Calculated properties

NiAl3 (Pmmm, no. 47) by WC -> mean density of states in a window of roughly ±0.2 eV centred on EF 0.402 states/eV per atom, ⟨vF⟩ 7.576 10⁵ m/s
Hf2Ta3Bi4 (Cm, no. 8) by WC -> mean density of states in a window of roughly ±0.2 eV centred on EF 0.626 states/eV per atom
AuSnSb (F-43m, no. 216) by PBEsol+D3(BJ) -> mean density of states in a window of roughly ±0.2 eV centred on EF 0.370 states/eV per atom, ⟨vF⟩ 6.530 10⁵ m/s
SrScS2 (R-3m, no. 166) by DFT-LDA -> mean density of states in a window of roughly ±0.2 eV centred on EF 0.409 states/eV per atom, ⟨vF⟩ 5.409 10⁵ m/s
VNi3Se4 (P-42m), +1% biaxial strain in the (001) plane by MS0 -> mean density of states in a window of roughly ±0.2 eV centred on EF 1.004 states/eV per atom
Nb5Se4 (I4/m, no. 87), +1.5% shear deformation between [001] and [100] by HSE -> mean density of states in a window of roughly ±0.2 eV centred on EF 0.402 states/eV per atom
HfMgTi2As2 (I4mm, no. 107) by revTPSS (remark: doubtful: the average over energy may be far from the value at the Fermi level itself, and can even change the other way) -> mean density of states in a window of roughly ±0.2 eV centred on EF 0.927 states/eV per atom
IrRhGe4 (P4/mmm, no. 123), at the lattice parameters of IrRhSn4 by SCAN -> mean density of states in a window of roughly ±0.2 eV centred on EF 0.463 states/eV per atom